Simulation summary

Fe at the coincidence interface of Mo(110) with O-terminated α-quartz SiO2(0001), one solute atom per 1.19 nm², matched at 17:6 surface cells, rotated by 4.7°, SiO2 strained by -0.9% and -4.3% | RPBE (remark: the same calculation in r2SCAN missed its lab check; an idealized interface, with no sites tried inside the SiO2; the partner has distorted; the conductor would break within itself first; the fracture surfaces are metastable; the bare oxygen-rich face may have a lower form) | Rice-Wang change in the work of separation per solute atom (negative if embrittling) (solute on the Mo fracture surface) 0.06 eV
interfacial Ni in coherently matched Rh(111)/Ru(0001), one impurity atom per 0.75 nm², near-coincidence match of 1:1 surface cells, in-plane rotation 0°, misfit accommodated by straining the ruthenium -0.6% and -0.6% | r2SCAN (remark: this method missed its lab check; an idealized interface, with no sites tried inside the Ru; the host has moments that may be an artifact; the conductor would break within itself first) | Rice-Wang change in the work of separation per solute atom (negative if embrittling) (solute on the Rh fracture surface) -0.21 eV | change in the work of separation per area (solute on the Rh fracture surface) -0.04 J/m²
Nb-doped (11-21)[1-100] symmetric tilt GB in hcp Ru, 1 solute atom per 0.84 nm² | r2SCAN (remark: only its sign was checked against measurements; the host has moments that may be an artifact) | Rice-Wang change in the work of separation per solute atom (negative if embrittling) (solute left where the cleavage finds it) -0.20 eV | change in the work of separation per area (solute left where the cleavage finds it) -0.04 J/m²
W at the Ir(111)/TaN(0001) coincidence interface with Ta-terminated WC-type TaN, A = 1.02 nm² per solute, coincidence lattice of 16:13 surface meshes, azimuthal rotation 13.9°, TaN strained by 2.7% and 2.7% | r2SCAN (remark: this method missed its lab check; an idealized interface, with no sites tried inside the TaN; the host has moments that may be an artifact; the conductor would break within itself first) | Rice-Wang change in the work of separation per solute atom (negative if embrittling) (solute on the TaN fracture surface) 2.57 eV | change in the work of separation per area (solute on the TaN fracture surface) 0.40 J/m²
copper substituted for silicon at the coincidence interface joining the silicon-terminated (111) faces of CoSi2 and 3C-SiC, A = 1.10 nm² per solute, coincidence lattice of 9:13 surface meshes, azimuthal rotation 13.9°, SiC strained by 1.5% and 1.5% | RPBE (remark: the same calculation in r2SCAN missed its lab check; an idealized interface, with no sites tried inside the SiC) | Rice-Wang change in the work of separation per solute atom (negative if embrittling) (solute on the CoSi2 fracture surface) 0.17 eV
substitutional Ni at the Ir site of the Σ5 (310)[001] symmetric tilt grain boundary in CsCl-type IrAl, 1 solute atom per 0.85 nm² | r2SCAN (remark: not checked against measurements) | Rice-Wang change in the work of separation per solute atom (negative if embrittling) (solute left where the cleavage finds it) -0.01 eV | change in the work of separation per area (solute left where the cleavage finds it) 0.00 J/m² | free-surface segregation energy from a substitutional site in bulk IrAl (negative if bound) (solute left where the cleavage finds it) -0.26 eV
Rh at the Mo Σ3 (111) symmetric tilt GB with [1-10] tilt axis (bcc), 1 solute atom per 0.69 nm² | RPBE (remark: only its sign in r2SCAN was checked against measurements) | Rice-Wang change in the work of separation per solute atom (negative if embrittling) (solute at its most stable site on either fracture surface) 0.01 eV
Cr at the coincidence interface of Rh(111) with β-Si3N4(0001), one solute atom per 1.56 nm², matched at 25:3 surface cells, rotated by 30°, Si3N4 strained by 2% and 2% | r2SCAN (remark: this method missed its lab check; an idealized interface, with no sites tried inside the Si3N4; the host has moments that may be an artifact; the fracture surfaces are metastable) | Rice-Wang change in the work of separation per solute atom (negative if embrittling) (solute on the Rh fracture surface) 0.09 eV | change in the work of separation per area (solute on the Rh fracture surface) 0.01 J/m²